{"formula": "EuGe2-type BaSi2", "xc": "LAK", "density of states within about 0.4 eV of the Fermi level [states/eV per atom]": 0.250}
{"formula": "Mo4S7Te", "sg": "R3m, rhombohedral", "xc": "HISS", "remark": "doubtful: the run may have ended in a false, metastable or unconverged electronic or spin state", "density of states within about 0.4 eV of the Fermi level [states/eV per atom]": 0.498}
{"formula": "Y2CoNiSe6", "sg": "R-3, rhombohedral", "xc": "TM", "density of states within about 0.4 eV of the Fermi level [states/eV per atom]": 0.473}
{"formula": "TaRu3Al2", "sg": "P4/mmm, tetragonal", "xc": "DFT-HSE06", "density of states within about 0.4 eV of the Fermi level [states/eV per atom]": 0.245}
{"formula": "Nb3Ir", "sg": "Pm-3n", "xc": "DFT-HSE06", "density of states within about 0.4 eV of the Fermi level [states/eV per atom]": 0.406}
{"formula": "Co4Ni2Al5In", "sg": "I4/mmm, tetragonal", "xc": "PBEsol+SOC", "density of states within about 0.4 eV of the Fermi level [states/eV per atom]": 0.574}
{"formula": "9R-BaRuO3", "case": "-0.8% [0001] uniaxial strain", "xc": "DFT-r2SCAN", "density of states within about 0.4 eV of the Fermi level [states/eV per atom]": 0.593, "energy relative to the unstrained cell [meV/atom]": 0.607, "uniaxial stress, positive in tension [GPa]": -1.778}
{"formula": "ReB2", "sg": "P63/mmc", "xc": "DFT-PBEsol", "density of states within about 0.4 eV of the Fermi level [states/eV per atom]": 0.362}
{"formula": "MnOs2Al3", "sg": "Cmmm", "case": "on the lattice of MnFe2Al3", "xc": "DFT-r2SCAN", "density of states within about 0.4 eV of the Fermi level [states/eV per atom]": 0.563, "highest zone-centre vibration of the computed cell [cm⁻¹]": 398.6, "largest spin moment on one atom [μB]": 3.245}
{"formula": "NiCoS2", "sg": "P-4m2, tetragonal", "xc": "DFT (LDA)", "density of states within about 0.4 eV of the Fermi level [states/eV per atom]": 1.052, "largest spin moment on one atom [μB]": 0.000}
{"formula": "TiS2", "sg": "Pa-3", "xc": "DFT-PBEsol", "density of states within about 0.4 eV of the Fermi level [states/eV per atom]": 0.654}
{"formula": "MgLaZn2In", "sg": "F222, orthorhombic", "xc": "DFT-r2SCAN", "density of states within about 0.4 eV of the Fermi level [states/eV per atom]": 0.529}
{"formula": "NbCr2C2N", "sg": "Amm2, orthorhombic", "xc": "DFT-HSE06", "density of states within about 0.4 eV of the Fermi level [states/eV per atom]": 0.181}
{"formula": "Ti3V3C4Si2", "sg": "P3m1, trigonal", "case": "at the lattice parameters of Ti3Ta3C4Si2", "xc": "DFT (LDA)", "density of states within about 0.4 eV of the Fermi level [states/eV per atom]": 0.518}
{"formula": "MoZr3STe7", "sg": "P3m1, trigonal", "xc": "DFT-r2SCAN", "density of states within about 0.4 eV of the Fermi level [states/eV per atom]": 0.426}
{"formula": "L12 Ni3In", "xc": "DFT-r2SCAN", "density of states within about 0.4 eV of the Fermi level [states/eV per atom]": 0.732, "spin polarisation near the Fermi level [%]": -52.65, "largest spin moment on one atom [μB]": 0.340}
{"formula": "La2CuPtAu2Ge4", "sg": "C222, orthorhombic", "xc": "r²SCAN+D3(BJ)+SOC", "density of states within about 0.4 eV of the Fermi level [states/eV per atom]": 0.339}
{"formula": "Sb4Al4NAs7", "sg": "R3m", "xc": "DFT-PBEsol", "density of states within about 0.4 eV of the Fermi level [states/eV per atom]": 0.339}
{"formula": "La6BiPSe4", "sg": "C2/m, monoclinic", "xc": "DFT-r2SCAN", "density of states within about 0.4 eV of the Fermi level [states/eV per atom]": 0.487}
{"formula": "Cu3MoN4", "sg": "Pmn2_1, orthorhombic", "xc": "DFT (LDA)", "density of states within about 0.4 eV of the Fermi level [states/eV per atom]": 0.711}
{"formula": "TlPdF3", "sg": "Pm-3m", "xc": "MS0", "density of states within about 0.4 eV of the Fermi level [states/eV per atom]": 0.283}
{"formula": "SrPd3Au2", "sg": "Cmmm, orthorhombic", "xc": "DFT (LDA)", "remark": "doubtful: the average over energy may be far from the value at the Fermi level itself, and can even change the other way", "density of states within about 0.4 eV of the Fermi level [states/eV per atom]": 0.627}
{"formula": "theta-TaN", "sg": "P-6m2, hexagonal", "xc": "DFT-PBEsol", "density of states within about 0.4 eV of the Fermi level [states/eV per atom]": 0.063, "shear modulus (Hill average) [GPa]": 258.1, "Young's modulus (Hill average) [GPa]": 626.7, "elastic constant C11 [GPa]": 677.4, "elastic constant C12 [GPa]": 217.7, "elastic constant C13 [GPa]": 161.4, "measured": "TaN (hexagonal): Young's modulus = 590 GPa"}
{"formula": "Ti5MoCN5", "sg": "P3m1, trigonal", "xc": "vdW-DF2", "density of states within about 0.4 eV of the Fermi level [states/eV per atom]": 0.511}